First-principles data

Na2PbMnP2O8 [P-3m1] by HSE06 → computed band gap 5.1 eV
orthorhombic Fe₃Mn₁₃ [Amm2] by r2SCAN → D(E) averaged from about 0.4 eV below to about 0.4 eV above EF 0.730 states/eV per atom, spin polarization near EF -54.51 %, maximum spin magnetic moment on a single atom 3.824 μB